Computed values

Crystal & Symmetry & System & Method & Remark & Result \\
\hline
AgNaClBr & R3m, No. 160 & - & DFT-PBEsol & - & mean electron effective mass 0.29 electron masses \\
TiCo & Pm-3m & +1.5% biaxial strain in the (001) plane, other dimensions held & DFT-r2SCAN & - & lowest optical phonon at the zone centre (negative if imaginary) 231.8 cm⁻¹ \\
Ta$_2$ScLaO$_8$ & I$\bar{4}$, No. 82 & - & LAK & doubtful: it includes the strain energy of another functional's geometry & formation energy -3.5 eV per atom \\
ZnGeO$_3$ & C2/c, No. 15 & +3.6% uniaxial strain along [001] & DFT-PBE & - & mean electron effective mass 0.30 electron masses \\
HfSi5N8 & Pm & +3.6% biaxial strain in the (001) plane & PET-MAD-S 1.6+D3(BJ) (machine-learned potential) & - & energy relative to the unstrained cell 31.21 meV/atom; mean in-plane stress, positive in tension 11.84 GPa \\
Ti$_3$TaSi$_4$ & Pmmm, No. 47 & -2% uniaxial strain along [001] & DFT-PBEsol & - & volume 14 Å³ per atom \\
Ni$_3$Pd$_2$PtSi$_3$ & Pm, No. 6 & - & r2SCAN+rVV10 & - & density of states within about 0.2 eV of the Fermi level 0.225 states/eV per atom \\
CoIr & R$\bar{3}$m, No. 166 & - & DFT-PBE & not the ground state & volume 13 Å³ per atom \\
VNbO$_5$ & Cm, No. 8 & +3% biaxial strain in the (001) plane, other dimensions held & DFT-PBEsol & doubtful & shortest distance from O to its first shell of neighbours 1.595 Å; longest distance from O to its first shell of neighbours 2.135 Å \\
GeIn$_2$Sb$_2$Te$_7$ & P3m1, No. 156 & - & BLYP & doubtful: so small a gap may close between the k-points & calculated band gap 0.0 eV \\
WMoS6 & - & sheet & DFT-PBEsol & - & density of states within about 0.2 eV of the Fermi level 0.320 states/eV per atom \\
NiTi$_2$HfSi$_4$ & Pm, No. 6 & -0.5% uniaxial strain along [001] & DFT-PBEsol & - & density of states within about 0.2 eV of the Fermi level 0.515 states/eV per atom; energy relative to the unstrained cell 0.014 meV/atom; uniaxial stress, positive in tension -0.206 GPa \\